Calculated properties

PBEsol, for one domain at 0 K predicts that SbAsF6 (Fdd2) has a size of the longitudinal piezoelectric coefficient d along c of 4.9 pC/N.
r²SCAN+rVV10 predicts that KGeIF2 (P2_1/m) has a density of 3.53 g/cm³, an energy above competing phases of 82 meV/atom and a cohesive energy of 3.68 eV/atom.
r2SCAN gives Cs3AgO2 (P4_2/mnm) a volume of 29.1 Å³/atom.
r2SCAN predicts that Li7BiO6 (R3m) has a density-of-states mass of the electrons of 0.54 mₑ, an electron mass in the lightest direction of 0.55 mₑ, an electron mass in the heaviest direction of 0.55 mₑ, an electrons' distance to the next band at their edge of 3.47 eV, a density-of-states mass of the holes of 2.34 mₑ and a hole mass in the lightest direction of 1.53 mₑ.
r2SCAN gives TlPb2Sb (P4/nmm) a volume of 30.9 Å³/atom.
r²SCAN+rVV10 predicts that Sr3H3I2Br (Cmme) has a shear modulus of 15 GPa and a Young's modulus of 36.6 GPa.
HSE06 gives anti-Ruddlesden-Popper Sr4P2O a calculated band gap of 1.92 eV.
r2SCAN predicts that CuAu2Sn3Sb3 (R3m) has a width of the hyperbolic range of photon energy of 0.00 eV, a chroma C* of 0.00, a lightness L* of 91, a redness a* of 0.00, a yellowness b* of 0.00 and a least plasma energy over polarisations of 5.26 eV.